DFT results

| Crystal | Space group | System | Functional | Remark | ¹⁴N principal hyperfine coupling constant (smallest in magnitude) [MHz] | ¹⁴N A-tensor eigenvalue of intermediate magnitude [MHz] | ¹⁴N HFC tensor principal value of greatest magnitude [MHz] | Core spin-polarisation contribution to the ¹⁴N Fermi contact term [MHz] |
|---|---|---|---|---|---|---|---|---|
| sinoite (Si2N2O) | - | O vacancy, charge +1, spin 1/2, about Cs symmetry, nucleus: N with 3 Si at 1.69 to 1.75 Å, 1.69 Å from the atom with the most spin, mean of 2 alike, the lower in isotropic coupling's size of 2 such | HSE | this charge is never the stable one | 9.96 | 10.1 | 18.5 | -2.55 |
| beta-Si3N4 | P63/m, hexagonal | defect pair of an O dopant on a N site and a Mg dopant on a Si site, charge +1, spin 1, on the N site with 3 Si at a mean 1.74 Å, about C1 symmetry, nucleus: N with 3 Si at 1.74 to 1.77 Å, 2.84 Å from the atom with the most spin | HSE | - | 0.66 | 0.71 | 9.04 | -2.70 |
| wurtzite AlN | P63mc | O on N's site next to a vacancy of Al, charge 0, spin 1, about Cs symmetry, nucleus: N with 3 Al at 1.87 to 1.88 Å, with the most spin, mean of 2 alike | HSE | - | -2.46 | -2.73 | 49.6 | -17.3 |
| GaN | - | defect pair of a N interstitial and H in an interstitial position, charge +1, spin 1/2, about C1 symmetry, nucleus: N with 1 N at 1.34 Å and 2 Ga at 1.91 to 1.92 Å, part of the defect and with the most spin | HSE | - | -4.44 | -6.08 | 98.5 | -34.5 |